{"compound": "fluorinated (0001)-oriented alpha-phase Al2O3, fluorine areal density 10.2×10¹⁴ cm⁻²", "system": "ligand transfer F* + SiCl4 → Cl* + SiFCl3, which hands Cl to a top Al atom (originally bonded to 2 O and 2 F), A = 1.37 nm² per surface cell", "method": "r2SCAN+rVV10", "remark": "the starting site has a lower form", "transition-state Bader charge of the reacting Al atom [e]": 2.59, "transition-state Bader charge of the reacting F atom [e]": -0.91, "transition-state Bader charge of the reacting Si atom [e]": 3.02, "transition-state Bader charge of the reacting Cl atom [e]": -0.75}
{"compound": "RuAl(110) with 1.0 Cl per nm² on its terrace", "system": "etch step *Al + *Cl → AlCl(g) (the Al is an adatom, and takes Cl from the terrace), A = 1.00 nm² per surface cell", "method": "r2SCAN+rVV10", "remark": "r2SCAN+rVV10's magnetism here may be an artefact", "transition-state Bader charge of the reacting Al atom [e]": 1.44, "transition-state Bader charge of the reacting Cl atom [e]": -0.82}
{"compound": "α-AlF3(01-12) plus one AlF3 unit", "system": "ligand transfer F* + Sn(acac)2 → acac* + SnF(acac), which hands acac to the added Al atom (originally bonded to 5 F), A = 1.92 nm² per surface cell", "method": "r2SCAN+rVV10", "transition-state Bader charge of the reacting Al atom [e]": 2.65, "transition-state Bader charge of the reacting F atom [e]": -0.87, "transition-state Bader charge of the reacting Sn atom [e]": 1.49}
{"compound": "clean Cu(111)", "system": "reaction AlMe2(OiPr) → AlMe(OiPr)* + Me* (AlMe2(OiPr) = isopropoxodimethylaluminium) at a full inhibitor layer of acetylacetone (enol) (bound by Hacac → C5H7O2* + ½ H2; 2.7 per nm²), slab cell with a surface area of 1.48 nm²", "method": "r2SCAN+rVV10", "remark": "the inhibitors move aside, over an unknown barrier", "transition-state Bader charge of the reacting Al atom [e]": 2.14, "transition-state Bader charge of the reacting C atom [e]": -0.48}
{"compound": "α-cristobalite SiO2(101) with 4.9 single silanols per nm²", "system": "reaction O-AlCl2* + H2O → O-AlCl(OH)* + HCl (co-reactant's ligand exchange; following O-H* + AlCl3 → O-AlCl2* + HCl; the grafted Al is bonded to one O and one OH of the surface), 1.63 nm² cell", "method": "r2SCAN+rVV10", "transition-state Bader charge of the reacting Al atom [e]": 2.57, "transition-state Bader charge of the reacting Cl atom [e]": -0.74, "transition-state Bader charge of the reacting O atom [e]": -1.35, "transition-state Bader charge of the reacting H atom [e]": 0.64}
{"compound": "H-covered AlN(0001)", "system": "reaction GaH(g) + H* → GaH2* (insertion in a surface bond) at a surface Al atom, H on three top atoms in four, 1.00 nm² cell", "method": "r2SCAN+rVV10", "transition-state Bader charge of the reacting Al atom [e]": 2.36, "transition-state Bader charge of the reacting H atom [e]": -0.32, "transition-state Bader charge of the reacting Ga atom [e]": -0.01}